Simulation summary

At the HSE06//r2SCAN+rVV10 level, AlN(10-10), with one OH on each top Al and one H on each top N, after replacing 6.5 OH per nm² by Cl (0.93 nm² cell) (remark: the starting surface has a lower form) shows an energy of the highest occupied electronic state in the slab's upper half, with the vacuum level at zero of -7.63 eV and a conduction band minimum of the slab's upper half relative to vacuum of -2.59 eV.